Computed values

| Crystal | Space group | Method | Remark | Energy of mixing from Cs4AuBr3 and Rb4AuBr3 in the Cmmm structure [meV/atom] |
|---|---|---|---|---|
| Cs2Rb2AuBr3 | Cmmm | HSE06 | doubtful: it includes the strain energy of another functional's geometry | 8.226 |